When CsCdAuO2 (Cmme) is calculated with r²SCAN+rVV10, the magnetic moment per atom is 0.00 μB per atom.